DFT results

Formula & Theory & Remark & Zero-frequency dielectric constant \\
\hline
a-Al-Si-Hf-O (cation ratio Al:Si:Hf = 37:37:26) & r²SCAN & a learned potential made the glass & 8.631 \\
a-Si-Al-B-P-O (cation ratio Si:Al:B:P = 64:25:6:5) & r²SCAN & a learned potential made the glass & 4.513 \\
a-Ta-Al-Hf-O (cation ratio Ta:Al:Hf = 59:25:16) & r²SCAN & a learned potential made the glass & 13.802 \\
amorphous Ge27Te46Se27 & r²SCAN & a learned potential made the glass & 15.827 \\